MgBeSn₂As₄ (I-4) | r2SCAN+rVV10 | calculated Kane energy of the transition across the least direct gap: 6.03 eV
InGaO₃ II | r2SCAN | Debye mean of the sound speeds: 3.93 km/s | highest sound speed in any direction: 6.92 km/s | lowest sound speed in any direction: 3.19 km/s | acoustic impedance of a polycrystal: 45.5 MRayl | least lattice thermal conductivity at 300 K by Cahill's model: 1.23 W/(m K)
CrTaO₅ (P4/n) | r2SCAN+U+rVV10 | density: 5.88 g/cm³ | energy above competing phases: 113 meV/atom | states at Fermi level: 0.31 per eV per atom
LiZrSb (P4/nmm) | r2SCAN+D4 | bulk modulus: 76 GPa
YAgPb (P-62m) | r2SCAN | net magnetic moment: 0.00 μB/atom
YB2C2 (P4/mbm) | r2SCAN, for the best-conducting or the mean polarisation | energy of the lowest plasmon for the best-conducting or the mean polarisation: 1.66 eV
K₃I₂Br (P-3m1) | r2SCAN | formation energy: -1.80 eV/atom
Fe₄Ge(110) surface (I4/m) | r2SCAN | work function: 4.63 eV
DyAsTe (Pnma) | HSE06 (remark: 4f levels left out) | calculated band gap: 0.59 eV
BaZnAsF (P4/nmm) | HSE06 | lattice thermal conductivity along a at 300 K by the Boltzmann equation in HSE06: 4.19 W/(m K) | lattice thermal conductivity along b at 300 K by the Boltzmann equation in HSE06: 4.19 W/(m K) | lattice thermal conductivity along c at 300 K by the Boltzmann equation in HSE06: 2.84 W/(m K) | free path beyond which half of the heat is carried at 300 K by the Boltzmann equation in HSE06: 23.3 nm | mean lattice thermal conductivity with one isotope of each element at 300 K by the Boltzmann equation in HSE06: 3.77 W/(m K) | share of the heat-carrying phonons' scattering that is by four-phonon collisions at 300 K by the Boltzmann equation in HSE06: 6.7 %
Mg₄In₂N (I4₁/amd) | r2SCAN+rVV10 | bulk modulus: 68 GPa
scandium(III) selenide (Fddd) | r2SCAN+rVV10 | shear modulus: 37 GPa | Young's modulus: 90 GPa